First-principles data

Compound & Space group & System & Functional & Remark & Result \\
\hline
zincite (ZnO) & - & Mn substitutional on Zn, charge +1, spin 2, about Cs symmetry, nucleus: Zn with 4 O at 1.95 to 2.00 Å, 3.28 Å from the atom with the most spin & PBEsol on HSE06 geometries & - & zinc-67 nuclear quadrupole coupling constant (NQCC) 10.9 MHz; net spin within the atom's Voronoi cell 0.008 electrons \\
InGaZnO4 & P2/m & Zn antisite on the Ga site, Ga and Zn ordered in rows, charge +1, spin 1, about Cs symmetry, nucleus: Zn with 5 O at 1.93 to 2.18 Å, part of the defect, 2.07 Å from the atom with the most spin & HSE06 & the sign means little, as η is near 1 & zinc-67 nuclear quadrupole coupling constant (NQCC) -18.9 MHz; EFG asymmetry parameter η 0.98 \\
diamond cubic Si & Fd-3m & Zn–Fe complex (Zn_Si–Fe_i), charge 0, spin 2, about Cs symmetry, nucleus: Zn with 4 Si at 2.29 to 2.48 Å and 1 Fe at 2.41 Å, part of the defect, 2.41 Å from the atom with the most spin & r2SCAN on HSE06 geometries & - & zinc-67 nuclear quadrupole coupling constant (NQCC) -31.9 MHz; net spin within the atom's Voronoi cell 0.101 electrons \\